First-principles data

Co2 Cr1 Fe1 [P4/mmm, no. 123], neutral point defect Co_{Cr}, 32-atom host supercell
functional: r2SCAN
remark: doubtful: the run may have ended in a false, metastable or unconverged electronic or spin state
mean outward shift of the defect site's first shell of neighbours: -0.011 Å
largest shift of a host atom: 0.017 Å

Ge11 Si1 [R3, no. 146]
functional: HSE06
calculated widest gap near the Fermi level: 0.487 eV
calculated gap between filled and empty levels: 0.487 eV

FeCoB [Ima2]
functional: MS-PBEl
remark: doubtful: it includes the strain energy of another functional's geometry
energy of formation: -0.3 eV per atom

Co4 Rh1 Ti5 [P4/mmm, no. 123]
functional: HSE06
calculated band gap: 0.0 eV

Ca2HgBr6 [C2/m], sheet, 3 layers
functional: HSE06+D3(BJ)
electron affinity: 4.7 eV

Hf1 S2 Sn1 Te2 [P3̄m1, no. 164]
functional: rVV10
remark: doubtful
density of states within about 0.4 eV of the Fermi level: 0.253 states/eV per atom

B1 Co6 Sc2 [Fm3̄m, no. 225], neutral point defect V_{Sc}, 36-atom host supercell
functional: r2SCAN
density of states within about 0.4 eV of the Fermi level: 0.716 states/eV per atom
spin polarisation near the Fermi level: -74.69 %
net spin moment of the cell: 21.88 μB
largest spin moment on one atom: 1.297 μB

Ti2Pt [I4/mmm], (100) surface, 11.0 Å film
functional: HSE06
work function: 3.7 eV

Ag2 Ra1 Se4 Sn1(010) [I222, no. 23], 11.3 Å thick film
functional: r2SCAN
calculated smallest direct gap: 1.418 eV

Cr1 Ga2 Ir1 [Fm3̄m, no. 225], point defect Co_{Ir}, 1-in-8 replacement
functional: r2SCAN
density of states within about 0.4 eV of the Fermi level: 0.349 states/eV per atom
spin polarisation near the Fermi level: 45.89 %
net spin moment of the cell: 26.88 μB
largest spin moment on one atom: 3.334 μB

ZrPt6Zn5 [Cmmm]
functional: PET-OMAD-S (machine-learned potential)
lowest optical phonon at the zone centre (negative if imaginary): 70.46 cm⁻¹

La6CN2 [P-1], (001) surface, 8.3 Å film
functional: LDA
remark: doubtful
density of states within about 0.2 eV of the Fermi level: 1.070 states/eV per atom

A15 Nb₃Te
functional: r2SCAN-L
density of states within about 0.4 eV of the Fermi level: 0.531 states/eV per atom

Ag1 Cu1 F8 Ti1 [P3m1, no. 156]
functional: rSCAN
calculated band gap: 0.0 eV

MgYAlGe2 [P3m1]
functional: PBEsol
volume: 21 Å³ per atom

Bi2 F8 Ni1, neutral point defect V_{F} (next to 2 Ni) in a sheet, 33-atom host supercell
functional: BEEF-vdW
remark: doubtful
electron affinity: 5.6 eV

Cd4 S4 Se1 Zn1(100) [Imm2, no. 44], 8.1 Å thick film
functional: HSE06
calculated smallest direct gap: 2.459 eV

Rh7Co [Fm-3m]
functional: r2SCAN
remark: not the ground state
density of states within about 0.4 eV of the Fermi level: 1.129 states/eV per atom
spin polarisation near the Fermi level: -6.23 %
largest spin moment on one atom: 2.329 μB

Ge1 Rh2, film with its surfaces parallel to the (100) planes, approximately 11 Å thick
functional: WC
calculated band gap: 0.0 eV

Cd2 Hg2 S5 Zn1 [Cm, no. 8]
functional: PET-OMAD-S (machine-learned potential)
energy of formation: -0.5 eV per atom

Au2 Ba1 Cd1 Mg1 [C2, no. 5]
functional: PBEsol
volume: 25 Å³ per atom

Sb1 Se1 U1(100) [P4/nmm, no. 129], 6.1 Å thick film
functional: PBEsol
remark: doubtful: differences from other cells or methods may come from unequal k-meshes, smearings or other settings
largest spin moment on one atom: 2.154 μB

Al9 Ir3 Mo7 Pt3 W2 [P1, no. 1]
functional: r2SCAN
volume: 15 Å³ per atom

Al2 C4 Ta5 W1 [P3̄m1, no. 164], neutral point defect Taᵢ, 48-atom host supercell
functional: PBEsol
remark: doubtful: the cells may differ in a second way, such as a distortion that only some of them made, so their differences needn't come from the stated change
density of states within about 0.4 eV of the Fermi level: 0.339 states/eV per atom